Calculated properties

Crystal  Symmetry  System  Functional  Result
rutile CrO2(100) slab  P4_2/mnm  6.7 Å film  DFT (PBE)  workfunction 6.14 eV
beta-Ga2O3(100) slab  -  17.9 Å film  HSE06@PBE  ionization potential (IP) 8.33 eV